Calculated properties

[rev-vdW-DF2] reaction CuH* → Cu* + H* on Al/Cu-terminated θ-CuAl2(101): Cu-H distance in the transition state (breaking bond) = 2.28 Å, magnitude of the transition state's imaginary frequency (rigid slab) = 207 cm-1, net Bader charge on the adsorbate in the transition state = -1.44 e, zero-point correction to the forward barrier = -0.04 eV